Relaxed structures from a DFT study of interstitial H near the interface of SiO2 on GaN(1-100)

They can include metastable forms and reference structures, such as a clean host or a free molecule. Learned potentials proposed many of the starting structures, and made any amorphous part.

A periodic cell (Ga80H5N80O70Si35, charge -1), relaxed in r2SCAN:
270
Lattice="12.7344 0 0 0 10.3688 0 -0.7418 0.9081 25.2844" pbc="T T T"
N 10.882 4.725 0.398
Ga 10.895 2.752 0.583
N 4.563 4.863 0.629
Ga 10.92 7.955 0.633
Ga 1.381 8.062 0.607
N 10.839 9.911 0.632
N 1.455 10.053 0.587
Ga 1.393 2.815 0.678
N 7.697 4.63 0.684
N 1.387 4.768 0.66
Ga 7.713 8.037 0.658
Ga 4.582 2.905 0.8
Ga 4.536 8.083 0.798
N 4.611 10.038 0.811
Ga 7.719 2.72 0.935
N 7.683 10.007 0.881
Ga 12.51 0.258 1.489
Ga 9.323 5.383 1.532
Ga 12.472 5.444 1.466
N 12.5 2.208 1.559
Ga 2.955 5.499 1.597
N 9.314 7.33 1.575
N 12.534 7.396 1.569
Ga 9.331 0.234 1.705
Ga 2.976 0.302 1.687
N 9.393 2.177 1.707
N 2.971 2.253 1.672
Ga 6.158 5.447 1.654
N 2.91 7.441 1.663
N 6.146 7.39 1.667
Ga 6.136 0.286 1.828
N 6.101 2.225 1.823
N 12.494 4.803 3.336
Ga 12.5 2.842 3.408
N 2.959 4.824 3.427
N 9.331 4.79 3.396
Ga 9.315 7.989 3.414
Ga 12.516 8.021 3.413
N 12.515 9.988 3.357
Ga 9.357 2.841 3.508
Ga 2.954 2.869 3.5
N 6.138 4.816 3.485
Ga 2.928 8.04 3.498
Ga 6.138 8.015 3.513
N 9.328 9.947 3.497
N 2.954 9.998 3.487
Ga 6.135 2.867 3.604
N 6.131 9.965 3.596
Ga 1.34 5.449 4.34
Ga 10.929 5.437 4.332
N 10.91 7.382 4.305
Ga 7.754 0.244 4.442
Ga 10.941 0.244 4.355
Ga 1.339 0.259 4.368
N 1.344 2.217 4.366
N 4.524 2.214 4.45
N 7.763 2.203 4.433
N 10.947 2.199 4.389
Ga 7.756 5.438 4.382
Ga 4.533 5.455 4.404
N 1.346 7.397 4.391
N 4.526 7.4 4.413
N 7.745 7.381 4.391
Ga 4.524 0.259 4.458
Ga 10.889 8.029 6.145
Ga 1.355 2.849 6.213
Ga 10.925 2.848 6.223
N 1.359 4.801 6.182
N 4.549 4.799 6.233
N 7.752 4.796 6.215
N 10.92 4.794 6.178
Ga 7.736 8.022 6.235
N 1.35 9.98 6.2
N 10.919 9.986 6.182
Ga 4.537 2.846 6.275
Ga 7.755 2.844 6.264
Ga 1.343 8.018 6.255
Ga 4.529 8.018 6.271
N 4.529 9.971 6.268
N 7.741 9.974 6.257
N 12.435 7.373 7.02
Ga 12.498 0.268 7.124
N 2.937 2.186 7.139
N 12.506 2.223 7.131
Ga 2.938 5.431 7.149
Ga 6.157 5.433 7.147
Ga 9.349 5.438 7.14
Ga 12.506 5.445 7.138
N 6.143 7.382 7.147
N 9.334 7.389 7.125
Ga 9.347 10.618 7.145
N 6.152 2.202 7.154
N 9.344 2.204 7.17
N 2.942 7.38 7.207
Ga 2.926 10.596 7.17
Ga 6.136 10.614 7.157
Ga -0.17 8.026 8.883
N 12.466 10.035 8.935
Ga -0.221 2.826 8.98
Ga 2.955 2.807 8.972
Ga 6.163 2.839 8.989
Ga 9.342 2.848 9.013
N -0.189 4.798 8.993
N 2.977 4.761 8.969
N 6.182 4.787 8.982
N 9.363 4.792 8.979
Ga 6.179 8.022 8.991
Ga 9.368 8.024 8.969
N 2.954 9.952 8.999
N 6.146 9.974 8.974
N 9.334 9.982 8.972
Ga 2.977 8.001 9.099
N 1.364 2.131 9.861
N 4.569 2.172 9.867
N 7.74 2.215 9.947
N 10.921 2.218 9.942
Ga 4.574 5.449 9.871
Ga 7.78 5.411 9.924
Ga 10.949 5.434 9.934
N 7.779 7.359 9.857
N 10.927 7.375 9.906
Ga 1.338 10.508 9.925
Ga 4.547 10.577 9.912
Ga 7.734 10.628 9.869
Ga 10.927 10.624 9.891
Ga 1.421 5.404 9.966
N 4.65 7.39 9.96
H 1.121 7.578 10.192
N 1.998 7.182 10.617
Ga 1.369 2.801 11.645
Ga 7.797 8.024 11.644
Ga 4.552 2.848 11.659
N 4.563 4.807 11.68
Ga 11.007 7.996 11.725
N 4.542 9.937 11.734
N 10.957 9.946 11.707
N 7.73 9.973 11.671
Ga 7.718 2.835 11.807
Ga 10.943 2.853 11.774
N 1.347 4.728 11.761
N 7.794 4.777 11.79
N 10.913 4.801 11.799
Ga 4.593 7.996 11.844
N 1.393 9.904 11.793
Ga 1.555 8.022 12.316
N 2.964 2.209 12.531
N -0.179 2.112 12.627
N 9.338 2.144 12.639
N 6.276 7.328 12.64
N 9.363 7.425 12.648
Ga 9.34 10.577 12.577
N 6.093 2.135 12.72
Ga 2.972 5.417 12.653
Ga 6.156 5.376 12.651
Ga -0.206 10.518 12.696
Ga 6.143 10.535 12.664
Ga 2.98 10.611 12.725
Ga -0.204 5.34 12.76
Ga 9.353 5.445 12.8
N -0.21 7.295 12.948
N 3.198 7.351 13.272
H 9.361 2.413 13.625
Si 0.031 2.735 14.248
Si 2.9 2.864 14.165
O 5.998 4.407 14.185
O 2.896 4.45 14.167
O 6.129 9.541 14.203
O 9.223 9.781 14.187
H 2.916 10.249 14.201
Si 5.761 2.834 14.321
O -0.23 4.312 14.275
Si 6.422 7.97 14.281
Si 9.265 8.184 14.25
O -0.206 9.585 14.285
Si 12.164 8.044 14.535
O 9.42 5.018 14.586
O 1.512 2.297 14.787
O 4.279 2.355 14.831
O 7.885 7.617 14.905
Si 3.735 7.443 14.989
O 10.624 7.734 14.978
O 11.664 1.884 15.076
O 5.32 7.082 15.059
O 6.685 2.152 15.427
O 0.2 7.357 15.778
O 3.736 8.898 15.761
O 2.955 6.409 15.956
Si 9.339 4.704 16.157
Si 11.36 2.289 16.601
O 10.353 3.517 16.583
O 7.882 4.141 16.564
Si 7.26 2.692 16.828
O 8.246 1.473 17.146
O 9.63 5.871 17.241
O 0.013 2.748 17.28
O 10.781 1.034 17.44
Si 0.129 7.58 17.392
Si 3.925 9.174 17.352
Si 2.831 6.423 17.575
O 0.43 9.162 17.578
O 2.822 10.312 17.708
O 1.274 6.593 17.985
O 6.266 2.897 18.072
O 3.65 7.734 18.068
O 5.318 9.648 18.055
Si 9.357 1.088 18.208
O 11.503 7.289 18.197
O 3.461 5.113 18.278
Si 1.444 10 18.5
Si 10.131 6.543 18.614
Si 0.419 2.518 18.822
O 9.017 10.046 18.839
O 0.793 0.974 19.069
O 1.643 3.467 19.131
O 8.955 7.525 19.126
O 9.4 2.264 19.326
O 4.141 2.769 19.426
Si 3.106 3.998 19.405
Si 5.732 2.539 19.543
O 1.817 9.026 19.709
Si 5.645 9.838 19.656
O 11.944 2.952 19.783
O 6.052 1.01 19.919
O 10.432 5.604 19.927
Si 8.564 8.898 19.859
O 6.952 8.964 20.093
Si 10.579 2.407 20.431
O 4.32 9.519 20.559
O 6.386 3.441 20.727
Si 2.906 8.754 20.849
O 10.871 0.915 20.949
O 3.122 4.614 20.89
O 3.247 7.192 20.896
O 8.149 5.359 21.139
O 5.45 5.837 21.22
O 9.436 9.08 21.229
Si 9.749 5.095 21.316
O 10.064 3.51 21.487
Si 6.676 4.812 21.53
Si 3.853 5.874 21.547
O 12.065 8.998 21.771
Si 10.716 9.916 21.797
O 2.071 9.138 22.169
O 10.335 5.783 22.695
Si 0.585 9.298 22.794
O 3.457 5.814 23.124
O 0.318 10.889 23.101
O 6.691 4.696 23.151
O 10.53 10.443 23.306
O 2.624 0.924 23.827
O 8.206 11.072 23.804
O 8.255 6.625 23.927
O 5.419 11.11 23.865
Si 9.863 6.487 24.09
O 5.616 6.834 24.109
Si 6.886 5.871 24.241
O 0.535 8.44 24.156
Si 9.739 1.058 24.276
Si 1.089 1.311 24.253
O 10.087 2.623 24.348
O 10.425 7.95 24.343
O 0.774 2.874 24.353
Si 4.027 6.649 24.373
H 6.99 8.768 24.431
Si 6.853 1.198 24.528
Si 4.023 1.333 24.491
O 4.069 2.93 24.535
O 3.473 8.133 24.508
O 6.95 2.771 24.649
H 0.679 6.02 24.98

A periodic cell (Ga80H5N80O70Si35, net moment 1 μB), relaxed in r2SCAN:
270
Lattice="12.7344 0 0 0 10.3688 0 -0.7418 0.9081 25.2844" pbc="T T T"
N 10.884 4.725 0.384
Ga 10.897 2.753 0.568
N 1.391 4.768 0.649
N 4.571 4.865 0.637
Ga 10.924 7.957 0.624
Ga 1.384 8.063 0.601
N 10.843 9.912 0.628
N 1.459 10.053 0.579
Ga 1.397 2.815 0.66
N 7.703 4.634 0.678
Ga 7.725 8.038 0.663
Ga 4.587 2.906 0.787
Ga 4.543 8.087 0.795
N 4.618 10.039 0.806
Ga 7.723 2.721 0.918
N 7.691 10.006 0.877
Ga 12.472 5.443 1.444
Ga 12.513 0.259 1.472
N 12.503 2.209 1.548
Ga 9.329 5.384 1.519
Ga 6.167 5.448 1.648
Ga 2.958 5.501 1.585
N 9.327 7.332 1.59
N 12.535 7.394 1.566
Ga 9.336 0.233 1.699
Ga 2.98 0.304 1.671
N 9.396 2.177 1.7
N 2.974 2.254 1.661
N 2.913 7.442 1.659
N 6.154 7.391 1.667
Ga 6.144 0.288 1.816
N 6.107 2.226 1.813
N 12.49 4.803 3.323
N 12.514 9.989 3.349
Ga 12.497 2.841 3.389
N 2.958 4.826 3.42
N 9.329 4.792 3.391
Ga 9.326 7.988 3.429
Ga 12.514 8.024 3.399
Ga 9.355 2.84 3.495
Ga 2.955 2.872 3.482
N 6.141 4.817 3.481
Ga 2.931 8.044 3.484
Ga 6.147 8.018 3.502
N 9.33 9.946 3.498
N 2.956 10 3.477
Ga 6.138 2.869 3.588
N 6.136 9.966 3.587
Ga 10.943 0.241 4.346
Ga 1.34 0.266 4.343
Ga 1.336 5.445 4.316
Ga 10.926 5.435 4.315
N 10.929 7.383 4.341
Ga 7.754 0.244 4.435
Ga 4.529 0.265 4.437
N 1.344 2.222 4.353
N 4.525 2.218 4.437
N 7.762 2.202 4.429
N 10.946 2.197 4.38
Ga 7.754 5.438 4.375
Ga 4.535 5.458 4.385
N 1.342 7.396 4.38
N 4.531 7.403 4.402
N 7.747 7.382 4.401
Ga 10.915 2.844 6.206
Ga 1.348 2.851 6.192
N 1.348 4.806 6.167
N 4.545 4.806 6.22
N 7.738 4.797 6.215
N 10.907 4.797 6.167
Ga 1.354 8.031 6.213
Ga 4.536 8.03 6.243
Ga 7.73 8.022 6.24
Ga 10.91 8.023 6.175
N 1.353 9.987 6.183
N 10.918 9.977 6.184
Ga 7.745 2.843 6.254
Ga 4.538 2.854 6.254
N 4.534 9.98 6.251
N 7.733 9.973 6.257
Ga 12.5 0.257 7.101
N 2.934 2.206 7.122
N 12.498 2.208 7.116
Ga 2.937 5.446 7.114
Ga 6.144 5.436 7.144
Ga 9.332 5.432 7.132
Ga 12.491 5.436 7.105
N 9.336 7.384 7.131
N 12.488 7.385 7.104
Ga 2.935 10.62 7.135
Ga 9.337 10.616 7.134
N 6.143 2.204 7.155
N 9.336 2.203 7.161
N 2.943 7.397 7.162
N 6.127 7.387 7.165
Ga 6.13 10.615 7.155
Ga -0.254 2.85 8.941
Ga 2.95 2.848 8.944
N -0.254 4.798 8.949
N 2.946 4.803 8.946
Ga -0.259 8.036 8.924
N -0.242 9.984 8.924
Ga 6.141 2.842 8.988
Ga 9.315 2.841 9.001
N 6.145 4.797 8.986
N 9.323 4.791 8.975
Ga 2.944 8.03 9.017
Ga 6.115 8.017 9.014
Ga 9.328 8.024 8.963
N 2.943 9.977 8.965
N 6.122 9.967 8.98
N 9.321 9.979 8.965
N 1.345 2.208 9.818
N 1.305 7.39 9.848
N 4.542 2.18 9.864
N 7.718 2.212 9.945
N 10.911 2.209 9.908
Ga 4.534 5.442 9.881
Ga 7.745 5.407 9.929
Ga 10.905 5.423 9.916
Ga 1.344 5.45 9.856
N 7.739 7.362 9.87
N 10.921 7.376 9.893
Ga 1.345 10.621 9.854
Ga 4.528 10.583 9.914
Ga 7.715 10.623 9.872
Ga 10.924 10.621 9.865
N 4.523 7.393 10.008
Ga 1.361 2.869 11.609
Ga 4.528 2.833 11.667
Ga 10.922 2.859 11.743
N 1.37 4.845 11.682
N 4.552 4.798 11.687
Ga 1.298 8.037 11.687
Ga 7.777 8.026 11.664
Ga 10.947 8.012 11.713
N 4.524 9.938 11.747
N 1.329 9.979 11.657
N 7.711 9.974 11.678
N 10.936 9.959 11.673
Ga 7.694 2.833 11.809
N 7.777 4.774 11.792
N 10.894 4.803 11.771
Ga 4.589 8.007 11.915
N 2.918 2.19 12.509
N -0.19 2.157 12.583
N 9.326 2.155 12.619
N 9.354 7.424 12.637
Ga -0.225 10.557 12.646
Ga 9.328 10.594 12.559
N 6.071 2.132 12.73
Ga -0.213 5.374 12.703
Ga 2.985 5.409 12.682
Ga 6.15 5.366 12.666
N 6.289 7.32 12.691
Ga 6.127 10.535 12.687
Ga 2.907 10.566 12.685
Ga 9.341 5.44 12.803
N -0.247 7.328 12.813
N 3.499 7.203 13.511
H 2.62 7.725 13.49
H 9.367 2.424 13.605
H 2.832 10.127 14.147
Si -0.002 2.762 14.218
Si 2.842 2.827 14.152
O -0.217 4.347 14.217
O 2.796 4.411 14.153
O 5.917 4.4 14.194
Si 9.36 8.205 14.237
O 6.173 9.531 14.221
O -0.151 9.614 14.216
O 9.323 9.8 14.168
Si 5.712 2.822 14.336
Si 6.534 7.976 14.331
Si 12.261 8.064 14.443
O 9.372 4.984 14.575
O 1.455 2.259 14.766
O 4.224 2.325 14.81
O 8.008 7.657 14.926
O 10.732 7.726 14.916
O 11.609 1.933 15.032
Si 4.011 7.287 15.222
O 5.597 7.043 15.256
O 6.614 2.137 15.453
O 0.333 7.353 15.66
O 3.847 8.782 15.858
O 3.228 6.216 16.115
Si 9.289 4.686 16.156
Si 11.334 2.292 16.581
O 10.33 3.526 16.59
O 7.836 4.11 16.564
Si 7.224 2.659 16.85
O 8.241 1.456 17.121
O 9.559 5.872 17.215
O -0.005 2.736 17.257
Si 0.197 7.504 17.295
O 10.765 1.018 17.399
Si 3.966 9.127 17.446
O 0.478 9.079 17.542
Si 2.917 6.345 17.705
O 2.845 10.261 17.727
O 1.325 6.514 17.915
O 6.254 2.822 18.119
O 11.554 7.172 18.055
O 5.354 9.616 18.126
Si 9.352 1.089 18.193
O 3.672 7.7 18.183
O 3.522 5.074 18.476
Si 1.448 9.941 18.491
Si 10.155 6.528 18.56
Si 0.417 2.468 18.793
O 8.99 10.077 18.868
O 0.749 0.91 19.009
O 1.683 3.365 19.1
O 9.039 7.564 19.086
O 9.423 2.282 19.289
O 4.162 2.689 19.545
Si 3.11 3.9 19.516
Si 5.758 2.473 19.61
O 1.819 8.997 19.725
Si 5.677 9.777 19.731
O 11.968 2.929 19.774
O 10.435 5.602 19.889
Si 8.596 8.89 19.868
O 6.08 0.948 20.007
O 6.987 8.896 20.135
Si 10.586 2.412 20.414
O 4.342 9.421 20.604
O 6.44 3.394 20.761
O 10.857 0.921 20.948
O 3.188 7.106 20.905
Si 2.904 8.685 20.863
O 3.052 4.506 21.006
O 8.137 5.374 21.112
O 5.399 5.752 21.224
O 9.462 9.067 21.238
Si 9.742 5.107 21.282
O 10.065 3.524 21.459
Si 6.68 4.792 21.53
Si 3.806 5.8 21.58
O 12.078 8.997 21.763
Si 10.732 9.919 21.796
O 2.083 9.095 22.182
O 10.322 5.796 22.667
Si 0.594 9.282 22.792
O 0.335 10.877 23.089
O 6.721 4.701 23.153
O 3.437 5.794 23.162
O 10.55 10.443 23.309
O 2.634 0.919 23.822
O 8.215 11.062 23.799
O 8.258 6.649 23.93
O 5.427 11.101 23.861
Si 9.865 6.494 24.069
O 5.615 6.833 24.101
Si 1.097 1.306 24.239
Si 6.894 5.882 24.234
O 0.53 8.43 24.159
Si 9.747 1.057 24.267
O 10.091 2.622 24.34
O 0.778 2.868 24.341
O 10.437 7.95 24.34
Si 4.03 6.65 24.38
H 7.009 8.757 24.438
Si 6.862 1.192 24.518
Si 4.033 1.331 24.481
O 4.08 2.927 24.526
O 3.475 8.133 24.512
O 6.958 2.765 24.639
H 0.686 6.022 24.969

A periodic cell (Ga80H5N80O70Si35, charge +1), relaxed in r2SCAN:
270
Lattice="12.7344 0 0 0 10.3688 0 -0.7418 0.9081 25.2844" pbc="T T T"
N 10.887 4.716 0.392
Ga 10.899 2.743 0.571
N 4.571 4.854 0.631
Ga 10.927 7.948 0.627
Ga 1.387 8.053 0.597
N 10.846 9.902 0.631
N 1.46 10.042 0.583
Ga 1.399 2.805 0.661
N 7.706 4.623 0.682
N 1.392 4.758 0.652
Ga 7.729 8.028 0.668
Ga 4.589 2.895 0.785
Ga 4.546 8.076 0.793
N 4.619 10.028 0.812
Ga 7.726 2.711 0.921
N 7.693 9.996 0.883
Ga 12.474 5.434 1.443
Ga 12.515 0.249 1.471
Ga 9.331 5.374 1.519
N 12.506 2.199 1.554
Ga 6.168 5.438 1.642
Ga 2.961 5.491 1.58
N 9.332 7.322 1.6
N 12.539 7.385 1.571
Ga 9.34 0.223 1.7
Ga 2.982 0.294 1.671
N 2.976 2.244 1.666
N 9.399 2.167 1.707
N 2.916 7.432 1.662
N 6.156 7.381 1.671
Ga 6.146 0.278 1.817
N 6.108 2.217 1.817
N 12.494 4.795 3.33
Ga 12.501 2.833 3.389
N 2.962 4.819 3.423
N 9.333 4.784 3.399
Ga 9.332 7.98 3.432
Ga 12.519 8.017 3.398
N 12.518 9.981 3.356
Ga 9.359 2.832 3.497
Ga 2.959 2.864 3.481
N 6.144 4.81 3.484
Ga 2.935 8.036 3.482
Ga 6.15 8.01 3.502
N 9.336 9.937 3.506
N 2.959 9.993 3.484
Ga 6.141 2.862 3.588
N 6.14 9.958 3.594
Ga 10.948 0.234 4.348
Ga 1.343 0.261 4.342
Ga 1.341 5.438 4.313
Ga 10.931 5.427 4.315
Ga 7.758 0.237 4.434
Ga 4.533 0.258 4.436
N 1.347 2.215 4.361
N 4.528 2.212 4.444
N 7.765 2.195 4.436
N 10.951 2.189 4.39
Ga 7.758 5.431 4.373
Ga 4.538 5.452 4.382
N 1.346 7.389 4.39
N 4.532 7.397 4.411
N 7.75 7.375 4.409
N 10.938 7.376 4.354
Ga 1.352 2.847 6.191
Ga 10.921 2.838 6.208
N 1.353 4.802 6.176
N 4.548 4.804 6.228
N 7.743 4.793 6.223
N 10.915 4.793 6.178
Ga 1.362 8.03 6.212
Ga 4.539 8.027 6.243
Ga 7.736 8.018 6.239
Ga 10.919 8.019 6.179
N 1.357 9.984 6.194
N 10.928 9.972 6.198
Ga 7.75 2.839 6.254
Ga 4.543 2.851 6.254
N 4.537 9.976 6.26
N 7.74 9.968 6.265
Ga 12.507 0.255 7.107
N 2.938 2.206 7.133
N 12.504 2.205 7.131
Ga 2.941 5.442 7.113
Ga 6.149 5.433 7.142
Ga 9.338 5.427 7.131
Ga 12.498 5.428 7.106
N 9.345 7.38 7.139
N 12.504 7.38 7.129
Ga 2.94 10.622 7.132
Ga 9.344 10.614 7.135
N 6.147 2.203 7.161
N 9.342 2.2 7.17
N 2.942 7.395 7.183
N 6.129 7.385 7.172
Ga 6.136 10.614 7.152
Ga -0.25 2.85 8.948
Ga 2.957 2.85 8.945
Ga -0.258 8.036 8.925
N -0.229 9.981 8.949
Ga 6.15 2.844 8.985
Ga 9.321 2.84 9.002
N -0.244 4.802 8.965
N 2.948 4.807 8.958
N 6.15 4.799 8.993
N 9.331 4.792 8.985
Ga 2.962 8.043 9.017
Ga 6.124 8.019 9.006
Ga 9.331 8.025 8.958
N 2.947 9.983 8.976
N 6.126 9.968 8.986
N 9.331 9.978 8.976
N 1.351 2.212 9.839
N 4.547 2.188 9.869
N 7.725 2.213 9.95
N 10.917 2.211 9.923
Ga 1.352 5.432 9.867
Ga 4.542 5.441 9.882
Ga 7.75 5.407 9.93
Ga 10.907 5.419 9.924
N 1.338 7.39 9.927
N 7.744 7.362 9.871
N 10.931 7.379 9.913
Ga 1.359 10.634 9.857
Ga 4.538 10.596 9.908
Ga 7.721 10.627 9.871
Ga 10.925 10.626 9.876
N 4.52 7.396 10.017
Ga 1.37 2.876 11.625
Ga 1.017 8.129 11.624
Ga 4.538 2.834 11.67
N 4.553 4.803 11.693
N 1.375 4.861 11.703
Ga 7.77 8.031 11.656
Ga 10.884 8.022 11.724
N 4.522 9.948 11.745
N 1.338 9.969 11.689
N 7.713 9.976 11.68
N 10.94 9.965 11.697
Ga 7.699 2.833 11.809
Ga 10.922 2.863 11.753
N 7.78 4.774 11.797
N 10.899 4.81 11.785
Ga 4.634 8.03 11.885
N 2.926 2.194 12.521
N -0.18 2.174 12.599
N 9.329 2.159 12.633
Ga 9.317 10.6 12.579
N 6.076 2.134 12.727
Ga -0.217 5.359 12.721
Ga 2.991 5.376 12.687
Ga 6.154 5.359 12.671
N 6.278 7.318 12.672
N 9.33 7.42 12.653
Ga 6.134 10.545 12.687
Ga -0.24 10.593 12.685
Ga 2.936 10.583 12.71
Ga 9.336 5.43 12.816
N -0.234 7.33 12.844
N 3.356 7.27 13.376
H 2.487 7.808 13.439
H 9.365 2.431 13.618
Si 0.011 2.771 14.244
Si 2.861 2.824 14.172
O -0.192 4.358 14.24
O 2.832 4.411 14.174
O 5.929 4.393 14.195
O 6.143 9.527 14.209
O -0.156 9.623 14.231
O 9.277 9.792 14.181
H 2.81 10.134 14.161
Si 5.729 2.815 14.341
Si 6.489 7.97 14.316
Si 9.314 8.199 14.257
Si 12.235 8.085 14.486
O 9.414 5 14.582
O 1.47 2.262 14.777
O 4.243 2.309 14.815
O 7.954 7.637 14.928
O 10.703 7.734 14.913
O 11.617 1.933 15.037
O 5.476 7.026 15.147
Si 3.904 7.344 15.139
O 6.641 2.122 15.44
O 0.297 7.37 15.691
O 3.816 8.831 15.795
O 3.093 6.292 16.024
Si 9.312 4.687 16.164
O 7.856 4.104 16.529
Si 11.346 2.287 16.595
O 10.353 3.528 16.595
Si 7.251 2.653 16.838
O 8.267 1.451 17.105
O 0.016 2.726 17.249
O 9.568 5.872 17.224
Si 0.166 7.535 17.333
O 10.78 1.012 17.406
Si 3.949 9.149 17.401
O 0.448 9.113 17.549
Si 2.876 6.368 17.645
O 2.823 10.275 17.688
O 1.298 6.541 17.931
O 6.282 2.839 18.099
O 11.523 7.209 18.084
O 3.666 7.706 18.103
O 5.335 9.632 18.088
Si 9.361 1.073 18.194
O 3.5 5.081 18.371
Si 1.444 9.962 18.488
Si 10.139 6.526 18.584
Si 0.423 2.486 18.798
O 9.002 10.047 18.841
O 0.773 0.934 19.029
O 1.668 3.41 19.101
O 9.002 7.539 19.105
O 9.415 2.261 19.294
O 4.159 2.712 19.464
Si 3.117 3.932 19.458
Si 5.753 2.493 19.58
O 1.827 8.998 19.699
Si 5.663 9.797 19.698
O 11.952 2.935 19.753
O 10.44 5.596 19.899
Si 8.581 8.887 19.863
O 6.07 0.967 19.97
O 6.97 8.917 20.108
Si 10.586 2.401 20.413
O 4.33 9.453 20.574
O 6.413 3.412 20.742
Si 2.904 8.701 20.849
O 10.873 0.912 20.941
O 3.103 4.54 20.945
O 3.213 7.128 20.879
O 8.149 5.36 21.122
O 5.432 5.793 21.219
O 9.449 9.074 21.23
Si 9.751 5.093 21.293
O 10.07 3.509 21.463
Si 6.683 4.797 21.527
Si 3.835 5.826 21.555
O 12.072 8.986 21.763
Si 10.729 9.913 21.791
O 2.075 9.096 22.166
O 10.333 5.782 22.676
Si 0.589 9.274 22.788
O 3.452 5.8 23.136
O 0.331 10.867 23.093
O 6.711 4.692 23.151
O 10.547 10.436 23.304
O 2.634 0.903 23.826
O 8.216 11.052 23.805
O 8.263 6.631 23.933
O 5.429 11.088 23.867
Si 9.87 6.482 24.073
O 5.621 6.83 24.113
Si 1.098 1.295 24.239
Si 6.895 5.87 24.234
O 0.535 8.42 24.156
Si 9.748 1.048 24.268
O 10.092 2.613 24.345
O 0.781 2.857 24.345
O 10.44 7.94 24.346
Si 4.032 6.642 24.37
H 7.023 8.744 24.444
Si 6.863 1.183 24.522
Si 4.033 1.318 24.482
O 4.079 2.914 24.528
O 3.473 8.124 24.513
O 6.959 2.755 24.643
H 0.686 6.01 24.971
